| formula | space group | theory | result |
|---|---|---|---|
| CaLaAuIn | F-43m | DFT (r2SCAN) | rigidity modulus 17.4 GPa; modulus of elasticity 47.0 GPa; negative ratio of transverse to axial strain 0.36; volumetric mass density 7.40 g cm⁻³; K 54.2 GPa; universal anisotropy factor A_U 1.7 |
| Hf5AgSn3 | P6_3/mcm | DFT (r2SCAN) | Ag-site V_zz -3.78 ×10²¹ V/m²; EFG asymmetry (Ag) 0.00; Sn-site V_zz 4.86 ×10²¹ V/m²; EFG asymmetry (Sn) 0.41 |